First-principles data

Q: What does hybrid DFT (HSE06) give for substitutional calcium on the gallium site adjacent to a gallium interstitial in monoclinic gallium oxide (charge +1, spin 1/2, on the Ga site with 6 O at a mean 2.00 Å, about C1 symmetry, nucleus: Ca with 6 O at 2.16 to 2.30 Å, part of the defect, 5.9 Å from the atom with the most spin) (remark: this charge is never the stable one)?
A: The quadrupole coupling eQVzz/h of ⁴³Ca is -3.13 MHz, the field-gradient asymmetry η is 0.19 and the net spin on the atom (in its Voronoi cell) is 0.000 electrons.

Task: estimate the DD-PBE0 on HSE06 geometries result for substitutional calcium on the aluminum site adjacent to substitutional germanium on the aluminum site in corundum (alumina) (charge +1, spin 1/2, about C1 symmetry, nucleus: Ca with 6 O at 2.06 to 2.37 Å, part of the defect, 4.08 Å from the atom with the most spin).
Answer: quadrupole coupling eQVzz/h of ⁴³Ca -5.44 MHz and net spin on the atom (in its Voronoi cell) 0.015 electrons

Q: What does hybrid DFT (HSE06) give for Ca on Ga's site next to Mg on Ga's site in wurtzite GaN in P63mc (charge -1, spin 1/2, about Cs symmetry, nucleus: Ca with 4 N at 2.21 to 2.26 Å, part of the defect, 2.23 Å from the atom with the most spin)?
A: The quadrupole coupling eQVzz/h of ⁴³Ca is -3.01 MHz, the field-gradient asymmetry η is 0.50, the net spin on the atom (in its Voronoi cell) is 0.047 electrons, the net s spin on the atom (in its PAW sphere) is 0.008 electrons, the net p spin on the atom (in its PAW sphere) is 0.012 electrons and the net d spin on the atom (in its PAW sphere) is 0.029 electrons.